DFT results

| crystal | functional | shortest Mo_ads–Mo_surf distance [Å] | d(C_ads–Mo_surf), shortest [Å] | d(O_ads–Mo_surf), shortest [Å] | d(H_ads–Mo_surf), shortest [Å] | longest Mo-C bond length in the adsorbate [Å] | length of the Mo–O bond in the adsorbed state [Å] |
|---|---|---|---|---|---|---|---|
| MoH(CO)2 on the (110) surface of molybdenum | rev-vdW-DF2 | 2.39 | 2.09 | 2.10 | 1.92 | 2.36 | 2.04 |